ZnCdGe2AsP3 (P1), (21-1) facet / r²SCAN (remark: may be polar) / specific surface energy 0.8 J m-2
CuAl2-type Ta2Ni (I4/mcm), (312) surface, no spin / r²SCAN / specific surface energy 2.9 J m-2